Calculated properties

GGA-PBEsol predicts that O at the Rh(111)/TiN(111) coincidence interface with N-terminated TiN (area per solute 1.00 nm², supercell with 16:13 surface cells, rotation angle 13.9°, in-plane strains in TiN of -0.4% and -0.4%) (remark: the same calculation in r2SCAN missed its lab check; an idealized interface, with no sites tried inside the TiN) has a Rice-Wang change in work of separation per solute atom, solute on the TiN fracture surface (negative if embrittling) of -0.21 eV.
r²SCAN predicts that interstitial N at the (211) twin boundary in θ-CuAl2 (A = 0.74 nm² per solute) (remark: not checked against measurements) has a Δ(2γ_int) per solute atom in the Rice-Wang model, solute at its most stable site on either fracture surface (negative = embrittling) of 0.31 eV, a ΔW_sep per unit area with the solute on its preferred fracture surface, at the most stable site of 0.07 J/m^2 and an E_seg^FS (interstitial in bulk CuAl2 → lowest-energy site on either fracture surface, negative = bound) of 0.09 eV.
r²SCAN predicts that C at the Σ13 (431)[-111] symmetric tilt grain boundary in fcc Cu (one solute atom per 0.98 nm²) (remark: only its sign was checked against measurements) has a Δ(2γ_int) per solute atom in the Rice-Wang model, solute at its most stable site on either fracture surface (negative = embrittling) of 0.14 eV and a ΔW_sep per unit area with the solute on its preferred fracture surface, at the most stable site of 0.02 J/m^2.
GGA-PBEsol gives interstitial B at the Σ3 (112)[1-10] symmetric tilt grain boundary in CsCl-type RhAl (one solute atom per 0.87 nm²) (remark: not checked against measurements) a Δ(2γ_int) per solute atom in the Rice-Wang model, solute at its most stable site on either fracture surface (negative = embrittling) of -1.56 eV.
r²SCAN predicts that O segregated to the coincidence interface between Ru(0001) and Si-terminated 3C-SiC(111) (area per solute 0.76 nm², supercell with 4:3 surface cells, rotation angle 30°, in-plane strains in SiC of 1.4% and 1.4%) (remark: this method missed its lab check; an idealized interface, with no sites tried inside the SiC; includes a transfer of charge that parted faces wouldn't have) has a Rice-Wang change in work of separation per solute atom, solute on the SiC fracture surface (negative if embrittling) of -2.15 eV and a segregation-induced change in W_sep per unit area (solute staying on the SiC fracture surface) of -0.45 J/m^2.
r²SCAN gives bcc W symmetric tilt Σ9 (114)/[1-10] GB with Si solute (A = 0.85 nm² per solute) (remark: only its sign was checked against measurements) a Δ(2γ_int) per solute atom in the Rice-Wang model, solute at its most stable site on either fracture surface (negative = embrittling) of -1.15 eV and a ΔW_sep per unit area with the solute on its preferred fracture surface, at the most stable site of -0.22 J/m^2.
GGA-PBEsol predicts that Cl substituting for Mo at the coincidence interface of tetragonal MoSi2(110) with N-terminated wurtzite AlN(000-1) (area per solute 0.71 nm², supercell with 4:9 surface cells, rotation angle 0.1°, in-plane strains in AlN of -2.8% and -3.1%) (remark: the same calculation in r2SCAN missed its lab check; an idealized interface, with no sites tried inside the AlN; the conductor would break within itself first; the fracture surfaces are metastable; includes a transfer of charge that parted faces wouldn't have) has a Rice-Wang change in work of separation per solute atom, solute on the AlN fracture surface (negative if embrittling) of -3.31 eV.
GGA-PBEsol predicts that phosphorus impurity at the CSL Σ5 (210)[001] symmetric tilt boundary in fcc iridium (A = 0.83 nm² per solute) (remark: only its sign in r2SCAN was checked against measurements; the fracture surfaces are metastable) has an effect of solute on work of separation, per solute atom, Rice-Wang (positive = cohesion-enhancing, negative = embrittling), without solute rearrangement to other surface sites of -1.49 eV.
r²SCAN predicts that Ti_Al at the Σ3 (112)[1-10] STGB in CsCl-type RuAl (A = 0.87 nm² per solute) (remark: not checked against measurements; the host has moments that may be an artifact) has a Δ(2γ_int) per solute atom in the Rice-Wang model, solute at its most stable site on either fracture surface (negative = embrittling) of 0.05 eV, a ΔW_sep per unit area with the solute on its preferred fracture surface, at the most stable site of 0.01 J/m^2 and an energy to transfer the solute from a substitutional site in bulk RuAl to its most stable site on either fracture surface of -0.04 eV.
RPBE predicts that phosphorus at the [1-10] tilt Σ3 (112) symmetric coincidence-site-lattice grain boundary in BCC Mo (A = 0.73 nm² per solute) (remark: only its sign in r2SCAN was checked against measurements) has a Δ(2γ_int) per solute atom in the Rice-Wang model, solute at its most stable site on either fracture surface (negative = embrittling) of -2.00 eV.
r²SCAN predicts that H at the coincidence interface of Ru(0001) with β-Si3N4(0001) (area per solute 1.58 nm², supercell with 25:3 surface cells, rotation angle 30°, in-plane strains in Si3N4 of 2.6% and 2.6%) (remark: this method missed its lab check; an idealized interface, with no sites tried inside the Si3N4; may not be fully relaxed) has a ΔW_sep per solute atom (Rice-Wang), solute on the Ru fracture surface, negative for embrittlement of -0.26 eV and a solute-induced change in work of separation, with the solute on the Ru side after fracture of -0.03 J/m^2.
r²SCAN predicts that substitutional Sb on Si sites at the Σ11 (113)[1-10] symmetric tilt grain boundary of fluorite-type NiSi2 (A = 0.72 nm² per solute) (remark: not checked against measurements) has a Δ(2γ_int) per solute atom in the Rice-Wang model, solute at its most stable site on either fracture surface (negative = embrittling) of -1.18 eV, a ΔW_sep per unit area with the solute on its preferred fracture surface, at the most stable site of -0.26 J/m^2 and an energy to transfer the solute from a substitutional site in bulk NiSi2 to its most stable site on either fracture surface of -2.88 eV.